First-principles data

- In₂AlP₃(110) (space group Cmc2₁), slab thickness = 8.0 Å: HSE12 ionisation energy 6.15 eV
- BeTlBr₃(001) (space group C2/m), slab thickness = 16.3 Å: r²SCAN+rVV10 calculated E_gap 3.93 eV